Calculations on a defect pair of interstitial H and Mg substituting for Si in beta-silicon nitride (charge -1, atom: Mg with 4 N at 1.91 to 2.03 Å, part of the defect) with DFT (r2SCAN) yield a ground-state q$_{Bader}$(Mg) of 1.61 e.
With transition-state theory on optB88-vdW//r²SCAN+rVV10, we obtain for the reaction O-H* + RuCp2 → O-Ru(C5H5)* + CpH (RuCp2 = bis(cyclopentadienyl)ruthenium) at a full inhibitor layer of butylphosphonic acid (bound by BuPO3H2 + OH* → PC4H10O3* + H2O; 3.4 per nm²), less one molecule per cell, on OH-terminated amorphous SiO$_2$ (4.1 OH nm⁻²) (1.45 nm² cell, gas at 10 Pa) (remark: not checked against measurements; an unconfirmed saddle; one patch of a glass that a learned potential made; the slab has a lower form; with estimated vibrations) a log10 k$_{fwd}$ (k$_{fwd}$ in s⁻¹, adsorbed reactant) at 250 °C of -9.4.
Calculations on a C atom (in C10H14IrO4; bonded to O and 2 C; C-O 1.28 Å, C-C 1.40 to 1.50 Å; one of 2 alike) of the adsorbed product of the step O-H* + Ir(acac)3 → O-Ir(acac)2* + Hacac on hydroxylated α-Al$_2$O$_3$(0001) termination with 15.3 μ-OH/nm² (coverage 0.73 per nm²) with HSE06 ΔSCF on r²SCAN+rVV10 geometries (remark: its lab check passed, but had no case like this; the product may have lower forms; less sure, as electrons probably drifted into a level that the hole pulls down) yield a binding energy E$_b$ of the carbon 1s level with respect to the vacuum level of the surface without adsorbates (calibrated to one measured line) of 291.20 eV.
With scalar-relativistic ωB97M-V, we obtain for a single gas-phase pair of neutral Mg and Au atoms (lowest electronic state found, relative to the separate atoms) (remark: not checked against measurements) an interatomic potential energy U(r) at r = 2 Å of 0.037 eV and an interatomic potential energy U(r) at r = 2.2 Å of -0.989 eV.
Calculations on Si$_3$H$_8$(ads) → SiH$_3$SiH$_2$(ads) + SiH$_3$(ads) on CoSi$_2$(111) with Si termination with harmonic transition-state theory on rev-vdW-DF2 (remark: this method missed its lab check on barriers; a bond is so stretched that an adsorbate may be little more than its pieces) yield a log10 of the backward rate constant in site⁻¹ s⁻¹ at 300 °C and unit coverages of -9.2.
Calculations on a Hf atom (in C11H24HfN3; bonded to 3 N and 5 C, and to O of the surface) of reacted HfCp(NMe2)3 (turned into C11H24HfN3 (with H from the slab, on O)) on hydroxylated monoclinic ZrO$_2$($\bar{1}$11) surface (4.5 bridging OH/nm²) (coverage 0.75 per nm²) with r²SCAN ΔSCF on r²SCAN+rVV10 geometries (remark: its lab check passed, but had no case like this; its calibration, in a metal, may not carry over; other products may be lower; less sure for a transition metal in a compound) yield a binding energy E$_b$ of the hafnium 4f7/2 level with respect to the vacuum level of the surface without adsorbates (calibrated to one measured line) of 20.53 eV.
Calculations on N on O's site in amorphous In-Ga-Zn oxide (In:Ga:Zn = 3:2:1) (at an O site originally bonded to Ga at 1.85 Å, Ga at 1.88 Å, In at 2.20 Å) with HSE06 (relaxed in HSE06) (remark: a learned potential made the glass; not checked against measurements, and a related check on crystals missed; one site in one model) yield a (+1/0) donor level below the conduction band of 0.88 eV, a (0/-1) acceptor level below the conduction band of 0.44 eV, a (+1/-1) transition level above the valence band of 1.82 eV, a (+1/0) donor level above the valence band of 1.61 eV and a (0/-1) acceptor level above the valence band of 2.04 eV.
With DFT (LDA), we obtain for vacancy-compensated Nd-doped Pca2₁ Hf$_{0.5}$Zr$_{0.5}$O$_2$, Nd on 12.5% of cation sites and vacancies on 3.12% of O sites (stress-free, one quasi-random Hf14Zr14Nd4O62 cell, single domain, axis 1 the long one and 3 along the polarization as counted from fluorite) (remark: not checked against measurements) a stiffness tensor element c$_{11}$ of 342 GPa, a stiffness tensor element c$_{22}$ of 374 GPa, a stiffness tensor element c$_{33}$ of 372 GPa, a stiffness tensor element c$_{23}$ of 139 GPa, a stiffness tensor element c$_{13}$ of 131 GPa and a stiffness tensor element c$_{12}$ of 155 GPa.